Simulation summary

tetragonal yttrium vanadate (I41/amd), tungsten at the vanadium position, sublattice concentration 1/6 by hybrid DFT (HSE06) -> computed widest gap in the density of states around EF 4.261 eV, computed energy of the lowest unoccupied state relative to the highest occupied state 0.000 eV; vs lab value: undoped YVO4 (I41/amd): band gap 3.8 eV
cubic double perovskite strontium aluminum tantalate, hafnium at the strontium position, sublattice concentration 1/8 by r²SCANh -> computed widest gap in the density of states around EF 3.417 eV, computed energy of the lowest unoccupied state relative to the highest occupied state 1.565 eV
cubic LiZrPtGa (F-43m) by BLYP -> computed widest gap in the density of states around EF 1.312 eV, computed energy of the lowest unoccupied state relative to the highest occupied state 1.312 eV
monoclinic Ca2MnTaO6 (P21/m), neutral vacancy on the calcium sublattice (site 2 of 2), 40 atoms/cell by r²SCAN+rVV10 -> computed widest gap in the density of states around EF 0.453 eV, computed energy of the lowest unoccupied state relative to the highest occupied state 0.000 eV
tetragonal ordered Ga0.75Al0.25P (I-42m), germanium at the gallium position (site 2 of 2), sublattice concentration 1/15 by hybrid DFT (HSE06) -> computed widest gap in the density of states around EF 2.146 eV, computed energy of the lowest unoccupied state relative to the highest occupied state 0.000 eV
cubic MgTl2MnF6 (Fm-3m), oxygen at the fluorine position, sublattice concentration 1/18 by DFT (r2SCAN) -> computed widest gap in the density of states around EF 1.387 eV, computed energy of the lowest unoccupied state relative to the highest occupied state 1.290 eV
orthorhombic BaYAgS2Se (Cmcm) by DFT (r2SCAN) -> computed widest gap in the density of states around EF 1.838 eV, computed energy of the lowest unoccupied state relative to the highest occupied state 1.838 eV
rhombohedral SrCa2TeO6 (R-3), neutral strontium on the calcium site, 40 atoms/cell by GW (G0W0 from PBEsol) -> computed widest gap in the density of states around EF 5.538 eV, computed energy of the lowest unoccupied state relative to the highest occupied state 5.538 eV